Simulation summary

Compound & Space group & Case & Method & Density of states within about 0.4 eV of the Fermi level [states/eV per atom] \\
\hline
NbPt2Se2STe3 & Cm, #8 & - & HSE06 & 0.394 \\
Mo3SnS7Te & P3m1, #156 & substitutional Sb impurity at the Mo site (Sb_Mo) (site 1 of 3), doped with 16.7% antimony & HISS & 0.081 \\
La5CoSn & P4/mmm, #123 & substitutional Ni impurity at the Co site (Ni_Co), 1 of 4 replaced & BEEF-vdW & 1.302 \\
HfNi6Sb & P4/mmm, #123 & neutral Ni vacancy (V_Ni) (next to 8 Ni and 4 Sb), 32-atom supercell & r2SCAN & 0.555 \\
Zr5Pb3O & P6_3/mcm, #193 & - & LDA & 0.551 \\
Ru2Al3 & I4/mmm & Au substituting for Al (next to 6 Al and 8 Ru), 1 in 15 & WC & 0.305 \\
Ge3Si3C2 & Pmm2 & - & PBEsol & 0.101 \\
Ni3GeSi2 & P21/m & - & PBEsol & 0.322 \\
YGe & Pnma, #62 & substitutional Sb impurity at the Ge site (Sb_Ge), 1 of 16 replaced & r2SCAN & 0.438 \\
Ni2CuAl & I4/mmm & Pb substituting for Al, 1 in 8 & r²SCAN+SOC & 0.393 \\
V2In & I4/mmm, #139 & - & LDA & 0.909 \\
LaCuO3 & R-3c, #167 & - & r2SCAN & 0.247 \\